DFT (r2SCAN) gives Sc2MgIr4In (P4/mmm) a CIELAB lightness of 79, a redness (a*) of 8, a colour coordinate b* of 11 and a CIELAB chroma of 14. DFT (r2SCAN) predicts that TaV5Mo6 (Immm, No. 71) has a CIELAB lightness of 82, a redness (a*) of -2, a colour coordinate b* of 2 and a CIELAB chroma of 3. r2SCAN+U gives quadruple perovskite TmCu3Mn4O12 (Im-3, No. 204) a CIELAB lightness of 55, a redness (a*) of 4, a colour coordinate b* of -7 and a CIELAB chroma of 8. DFT (r2SCAN) gives Pd8Au2Se (Imm2, No. 44) a CIELAB lightness of 81, a redness (a*) of 2, a colour coordinate b* of 3 and a CIELAB chroma of 3. DFT (r2SCAN) predicts that NbVAl2 (P4/mmm) has a CIELAB lightness of 80, a redness (a*) of 2, a colour coordinate b* of 7 and a CIELAB chroma of 7. DFT (r2SCAN) gives ThNiAl4Si2 (P4/mmm, No. 123) a CIELAB lightness of 81, a redness (a*) of -2, a colour coordinate b* of 1 and a CIELAB chroma of 3. DFT (r2SCAN) predicts that Ti2Rh5P (Pbam, No. 55) has a CIELAB lightness of 79, a redness (a*) of 1, a colour coordinate b* of -4 and a CIELAB chroma of 4. DFT (r2SCAN) predicts that V4ZnAl (P4/mmm, No. 123) has a CIELAB lightness of 79, a redness (a*) of 1, a colour coordinate b* of -2 and a CIELAB chroma of 2. DFT (r2SCAN) gives Mg2Pd3Ga2 (C2/m, No. 12) a CIELAB lightness of 79, a redness (a*) of 5, a colour coordinate b* of 5 and a CIELAB chroma of 7. DFT (r2SCAN) predicts that ScZr2Ru5Si2 (P4/mbm, No. 127) has a CIELAB lightness of 78, a redness (a*) of 1, a colour coordinate b* of 3 and a CIELAB chroma of 3. DFT (r2SCAN) gives Ni2Cu (P-3m1, No. 164) a CIELAB lightness of 85, a redness (a*) of 0.00, a colour coordinate b* of 5 and a CIELAB chroma of 5. DFT (r2SCAN) predicts that CaAu5Ga2 (Immm) has a CIELAB lightness of 88, a redness (a*) of -3, a colour coordinate b* of 6 and a CIELAB chroma of 7.